compound & symmetry & case & method & result \\
\hline
rhombohedral La$_2$Co$_2$Si & R$\bar{3}$m & point defect $\mathrm{Mn_{Co}}$, 1 of 14 replaced & DFT (LDA) & density of states within about 0.4 eV of the Fermi level 1.141 states/eV per atom; spin polarisation near the Fermi level -3.07 %; net spin moment of the cell 2.585 μB; largest spin moment on one atom 2.734 μB \\
Au3Cu2Zn3 & P-62m & Pd substituting for Au, 1 in 9 & hybrid DFT (HSE06) & density of states within about 0.4 eV of the Fermi level 0.260 states/eV per atom \\